Simulation summary

Task: estimate the r2SCAN with HSE06 band edges result for a F_Se center in ZnAlAsSe in R3m.
Answer: emission bandwidth at 300 K for hole capture by a center of charge -1 0.40 eV

Q: What does r2SCAN with HSE06 band edges give for a V_Bi center in BiCdS₂Br in C2/m (optimal growth conditions for forming the defect)?
A: The formation energy in the +3 charge state with the Fermi level at the valence band maximum is -0.08 eV, the formation energy in the +2 charge state with the Fermi level at the valence band maximum is 0.61 eV, the formation energy in the +1 charge state with the Fermi level at the valence band maximum is 1.06 eV, the formation energy in the 0 charge state with the Fermi level at the valence band maximum is 3.13 eV, the formation energy in the -1 charge state with the Fermi level at the valence band maximum is 3.87 eV and the formation energy in the -2 charge state with the Fermi level at the valence band maximum is 5.25 eV.

Task: estimate the DFT (r2SCAN) result for Sn at infinite dilution in AuCu3-type YTl₃ (remark: it replaces Tl; with a chemical potential of -0.07 eV for the replaced atom).
Answer: impurity solution energy relative to its pure element -0.31 eV

Q: What does hybrid DFT (HSE06) give for aluminum-site vanadium in NaAlSiO₄ in Pca2₁ (Wyckoff site 4a, x = 0.22, y = 0.55, z = -0.0)?
A: The double donor level (+1/+2) above Ev is 1.10 eV, the double donor level (+1/+2) below Ec is 5.43 eV, the donor level (0/+1) above Ev is 2.83 eV, the donor level (0/+1) below Ec is 3.69 eV, the acceptor level (-1/0) above Ev is 6.13 eV and the acceptor level (-1/0) below Ec is 0.39 eV.

Task: estimate the r2SCAN with HSE06 band edges result for N on As's site in cubic BAs in F-43m.
Answer: E_ZPL (hole capture, initial charge -1) 1.64 eV, structural relaxation energy after a defect of charge -1 captures a hole 0.51 eV, avg. phonon energy (h⁺ capture at q = -1) 43 meV, lower limit of the Huang-Rhys parameter for hole capture at q = -1 11.8, classical barrier for nonradiative hole capture in charge state -1 0.63 eV and emission peak energy for radiative hole capture in charge state -1 1.13 eV

Q: What does r2SCAN+U give for the (110) surface of Co3V2O8 in Cmc21 (ending in O over half a plane of O and CoVO)?
A: The magnetization integrated within the sphere around each topmost Co atom is 2.47 Bohr magnetons.

Task: estimate the DFT (r2SCAN) result for a neutral V_Sc center in Sc₃RuSi₃ in Pnma (4c position, (x, y, z) = (0.1, 0.25, 0.42), scandium-rich environment).
Answer: energy of formation with atoms fixed at their unrelaxed positions 3.82 eV and ΔM_net 0.0 Bohr magnetons

Q: What does DFT (r2SCAN) give for ordered NiGe₀.₁₂₅Si₀.₈₇₅(001) surface in P1̄ (outermost layer Ni₄GeSi₃, subsurface Ni₄Si₄)?
A: The surface energy γ is 1.85 J m-2.

Task: estimate the DFT (r2SCAN) result for the (100) face of silicon dioxide (SiO₂) in C2/c (outermost layer SiO, subsurface O, from the bulk band edges).
Answer: ionization potential (IP) 10.00 eV
In experiments on SiO2 (amorphous), the ionisation energy is 9.4 eV.

Q: What does DFT (r2SCAN) give for PbNb₃S₆(101̄1) surface in P6₃/mcm (outermost layer S, subsurface Pb and, on the other side, outermost layer Nb, subsurface S, S, Nb, S and S)?
A: The mean surface excess energy per unit area is 1.14 J m-2 and the azimuthally averaged mean surface stress (tensile > 0) is 0.4 N/m.

Task: estimate the DFT (r2SCAN) result for Pd at infinite dilution in ScHf₄N₅ in I4/m (remark: it replaces Hf).
Answer: solution energy at the solubility limit 2.27 eV and ΔV on adding the solute 3.9 Å³ per solute atom

Q: What does r2SCAN+U give for SrMo₃O₆(PO₄)₂(101̄) surface in P2₁/m (outermost layer O, subsurface MoO₃)?
A: The offset of occupied surface levels above the VB edge is 0.74 eV, the E_CBM − ESS (lowest unoccupied surface state) is 0.21 eV and the mean of the two principal surface stresses (tension positive) is 0.8 N/m.

Task: estimate the r2SCAN with HSE06 band edges result for a V_S center in tetragonal silicon(IV) sulfide.
Answer: emission bandwidth at 300 K for hole capture by a center of charge -1 0.49 eV

Q: What does r2SCAN with HSE06 band edges give for C on O's site in RbH2PO3 in P21/c (site 4e at 0.33 0.13 0.76, in equilibrium with the phases into which the crystal would decompose)?
A: The midgap formation energy is 5.02 eV.

Q: What does r2SCAN+rVV10 give for the (100) face of tellurium(IV) fluoride (TeF₄) in P2₁2₁2₁ (outermost layer F, subsurface F and TeF, from the bulk band edges)?
A: The electron affinity (EA) is 3.20 eV.

Q: What does DFT (r2SCAN) give for half-Heusler TiRhSb(100) surface (outermost layer Rh, subsurface TiSb)?
A: The vacuum work function is 3.84 eV.